Simulation summary

Crystal	Symmetry	System	expt.	Functional	Remark	Result
platinum mercury oxide Pt3HgO6	Cmmm	-	-	PET-OMat-S+D3(BJ) (machine-learned potential)	-	lowest optical phonon at the zone centre (negative if imaginary) 75.26 cm⁻¹; mean lattice thermal conductivity at 300 K 28.72 W/(m K); mean lattice thermal conductivity at 300 K with a single isotope of each element 29.14 W/(m K)
scandium zinc oxide Sc2ZnO4	R3m	at 12 GPa	-	AM05	-	volume 11.4 Å³ per atom
LaNaOSe	P4/nmm	-	-	r2SCAN+D3(BJ)	without LO-TO splitting	highest zone-center phonon 463 cm⁻¹
intermetallic LiTaIrAl	F-43m	at 8 GPa	-	vdW-DF3-opt1	-	volume 13.8 Å³ per atom
SrSbO2Cl	Cmcm	-	-	r2SCAN+D3(BJ)-ATM	-	volume 18.5 Å³ per atom
barium silver carbide BaAgC2	P4/mmm	-	-	HSE12s+SOC	doubtful	mean Fermi velocity 2.613 10⁵ m/s
intermetallic Hf2WAl3	R-3m	-	-	DFT-PBEsol	-	resistivity times mean free path, ρλ (in the basal plane) 18.54 10⁻¹⁶ Ω m²; resistivity times mean free path, ρλ (along c) 9.860 10⁻¹⁶ Ω m²; Poisson's ratio (Hill average) 0.233; longitudinal speed of sound in a polycrystal 5.312 km/s; transverse speed of sound in a polycrystal 3.135 km/s; elastic Debye temperature 400.6 K
ScPSe	I4/mmm	-	-	PET-OMat-S (machine-learned potential)	-	formation energy -1.22 eV per atom
intermetallic V2MoCr	F-43m	-	-	DFT-HSE06	-	density of states within about 0.2 eV of the Fermi level 0.756 states/eV per atom; mean Fermi velocity 5.628 10⁵ m/s
1T-niobium(IV) telluride	P-3m1	-1.5% uniaxial strain along [1-100], other dimensions held	-	rVV10	-	lowest optical phonon at the zone centre (negative if imaginary) 103.7 cm⁻¹
A15 Mo3Ge	-	-	formation enthalpy = -21 kJ/mol	DFT-PBEsol	-	formation energy -0.21 eV per atom
intermetallic Pt2Ni3	R-3m	-	-	EAM (force field)	-	lowest optical phonon at the zone centre (negative if imaginary) 46.73 cm⁻¹